DFT results

With DFT-r2SCAN, we obtain for TbTlSe2 [R-3m] a DOS effective mass of electrons m_de of 3.41 m0, a hole density-of-states effective mass of 0.31 m0, a minimum CB to CB+1 separation ΔE_min around the CBM of 0.14 eV, an electron effective mass in the lightest direction of 0.50 m0, a maximum directional electron effective mass of 6.27 m0 and a splitting between the spin-up and spin-down conduction band minima of 0.00 eV.
Calculations on La3Sb2S [P-3m1] with r2SCAN+rVV10, for its lowest face yield an E_surf of 0.68 J/m² and a WF of 3.17 eV.
Calculations on the (112) surface of YCu4Si3 [P4/mmm] with DFT-r2SCAN yield a work function of 4.45 eV.
With RPBE, we obtain for a Cu6Pd6Sr(010) slab [Immm] a RPBE-calculated adsorption energy E_ads for CO of -1.15 eV.